We ran r²SCAN on a (301)-oriented orthorhombic ZrWCo surface in #74 and found that its E_vac − EF is 3.90 eV.